| formula | system | method | remark | result |
|---|---|---|---|---|
| decomposition of CH3CH2OH* to CH2CH2OH* + H* over Rh(111) in the presence of coadsorbed cyclopentadienyl (Cp) at 1.9 nm⁻² | 1.57 nm² cell | r2SCAN+rVV10//rev-vdW-DF2 | not checked against measurements; the slab's lower magnetic state isn't used | reaction energy with each species adsorbed separately -0.12 eV |
| surface reaction SiH3CH3* → SiH2CH3* + H* on the (110) face of CsCl-type RuSi with mixed Ru–Si termination and 8.2 preadsorbed CH3 per nm² | 0.97 nm² cell | r2SCAN+rVV10//rev-vdW-DF2 | not checked against measurements; the surface itself rearranges; the layer rearranges into a higher form than its reference, and a lower one may exist | reaction energy with each species adsorbed separately -0.48 eV |
| Si(CH3)3* → Si(CH3)2* + CH3* on Pt(111) | - | RPBE//rev-vdW-DF2 | not checked against measurements | reaction energy with each species adsorbed separately -0.48 eV |
| the reaction Ru(acac)2(CO)2* → Ru(CH3C(O)CC(CH3)O)(acac)(CO)2* + H* on Al-terminated RuAl(100) | acac: acetylacetonate | RPBE//rev-vdW-DF2 | this method puts whole depositions too far uphill; a bond is so stretched that an adsorbate may be little more than its pieces | reaction energy with each species adsorbed separately -0.55 eV |
| hydroxylated α-quartz SiO2(0001) with 9.7 geminal silanols per nm² | etch step (*O)2Si(OH)2 + HCl(g) + H2O(g) → (*O)2SiCl(OH) + H2O(g) + H2O(g) (HCl replacing OH, with H2O as the proton's relay), 1.44 nm² cell | ωB97M-V//r2SCAN+rVV10 with a CCSD(T) cluster correction | not checked against measurements | reaction energy from the separated reactants to the separated products 0.52 eV; energy of reaction from the isolated reactants to the adsorbed products, without desorption -0.14 eV; energy to desorb both gaseous products 0.66 eV |
| the reaction SiH3CH3* → SiH2CH3* + H* on Si/Ti-terminated C54-TiSi2(131) (axes a < b < c) | - | RPBE//rev-vdW-DF2 | not checked against measurements | reaction energy with each species adsorbed separately -0.58 eV |
| reaction cyclo[CH2CH2CH2CH2CH]* → cyclo[CH2CH2CH2CHCH]* + H* on Mo/N-terminated β-Mo2N(001) | - | RPBE//rev-vdW-DF2 | not checked against measurements | reaction energy with each species adsorbed separately -0.10 eV |
| HCO* scission to CH* + O* on Si-terminated ZrSi2 (021) (axis convention c < a < b) | - | RPBE//rev-vdW-DF2 | not checked against measurements | reaction energy with each species adsorbed separately -1.80 eV |
| amorphous phase of Al2SiO5 | reaction Al-O + HBr → Al-Br + H-O of one molecule with one Al-O bond, at one 1.81 Å bond picked as typical, with the attacked Al bonded to 4 O, and the leaving O to 3 Al at angles of 110° and 115° to the bond | rev-vdW-DF2 on r2SCAN+rVV10 geometries | the same calculation in r2SCAN+rVV10 missed its lab check on reaction energies; a learned potential made the glass; other bonds change too; the search is unsure in glasses with a metal; the attacked bond doesn't fully break; the search may have missed a lower form | reaction energy relative to the gas-phase molecule and the pristine glass (negative = exothermic) 1.09 eV |
| decomposition of N2H4* to NH2NH* + H* over Ru(10-15) in the presence of coadsorbed cyclopentadienyl (Cp) at 1.8 nm⁻² | 1.69 nm² cell | rev-vdW-DF2 | not checked against measurements | reaction energy with each species adsorbed separately -0.59 eV |
| the reaction Ti(N(CH3)2)3(Cp)* → Ti(CH3NCH2)(N(CH3)2)2(Cp)* + H* on N/Ti-terminated TiN(100) | - | optB88-vdW//rev-vdW-DF2 | this method puts whole depositions too far uphill | reaction energy with each species adsorbed separately -0.16 eV |
| amorphous phase of GeSe | reaction Ge-Ge + H2 → Ge-H + H-Ge of one molecule with one Ge-Ge bond, at one 2.5 Å bond picked for a low product, with the attacked Ge bonded to 3 Se and 1 Ge, and the leaving Ge to 4 Ge at angles of 82°, 107° and 112° to the bond | r2SCAN on r2SCAN+rVV10 geometries | the same calculation in r2SCAN+rVV10 missed its lab check on reaction energies; a learned potential made the glass | reaction energy relative to the gas-phase molecule and the pristine glass (negative = exothermic) 0.30 eV |
| the reaction CH3* → CH2* + H* on Si-terminated NiSi2(111) precovered with 5.2 CH3 per nm² | 1.15 nm² cell | rev-vdW-DF2 | not checked against measurements | reaction energy with each species adsorbed separately 0.83 eV |
| reaction Al(N(CH3)2)(hfac)* → Al(hfac)* + N(CH3)2* on Al/Cu-terminated θ-CuAl2(101) | hfac: hexafluoroacetylacetonate | rev-vdW-DF2 | this method puts whole depositions too far uphill | reaction energy with each species adsorbed separately 0.58 eV |
| AlCl2F* dissociation to AlCl2* + F* on the (110) face of Al-terminated D0₂₃ (ZrAl3-type) ZrAl3 | - | r2SCAN+rVV10//rev-vdW-DF2 | this method puts whole depositions too far uphill | reaction energy with each species adsorbed separately 0.32 eV |
| the reaction Rh(CH2CHCH2)(CH2CHCH)* → Rh(CH2CHCH2)* + CH2CHCH* on Al/Rh-terminated RhAl(110) precovered with 11.9 Al per nm² | 1.01 nm² cell | r2SCAN+rVV10//rev-vdW-DF2 | this method puts whole depositions too far uphill | reaction energy with each species adsorbed separately -1.50 eV |